At the HSE06 on r2SCAN geometries level, an In atom (bonded to 5 O; 3.90 Å from the defect) at interstitial H (charge -1; as a hydroxyl; nearest metals Zn at 2.3 Å, Ga at 2.3 Å, Ga at 2.5 Å, Ga at 2.6 Å and Zn at 2.9 Å) in amorphous InGaZnO4 (a-InGaZnO4) (remark: such values missed their lab check, which had only other elements; a learned potential made the glass; it may ionize in a larger cell; metals trap two of the electrons, and in HSE06 such forms are almost never as stable as charge +1) shows a ¹¹⁵In NMR quadrupolar coupling parameter C_Q of 315 MHz.
At the harmonic transition-state theory on optB88-vdW//rev-vdW-DF2 level, the surface reaction SiIN(C(CH3)(NCH3))(CH3)(ads) → Me-amd(ads) + SiI(ads) on NiSi(111) (Ni/Si termination) (Me-amd: N,N'-dimethylacetamidinate) (remark: the same calculation in rev-vdW-DF2 missed its lab check on barriers; the surface itself rearranges; a lower path, on which other bonds change too, may exist) shows a log₁₀ of the forward rate constant kf (s⁻¹) at 200 °C of 7.1, a log₁₀ of the forward rate constant kf (s⁻¹) at 300 °C of 8.0, a log₁₀ of the forward rate constant kf (s⁻¹) at 400 °C of 8.6 and a common logarithm of the rate constant of the back reaction in s⁻¹ per site, at 300 °C and unit coverages of 1.2.
At the r2SCAN+rVV10 level, the etch reaction MgO(s) + 2 Hhfac(g) → Mg(hfac)2(g) + H2O(g) of bulk MgO (Fm-3m) shows a total reaction energy per atom removed of 0.04 eV.
According to PW6B95-D3(BJ)//ωB97X-D3(BJ), the reactant complex of the gas-phase abstraction IrCl3 + SiH3 → IrCl2 + SiH3Cl (quartet) (remark: not checked against measurements; strong spin-orbit coupling is left out) has an enthalpy relative to the separated reactants at 298 K of -207.6 kJ mol⁻¹.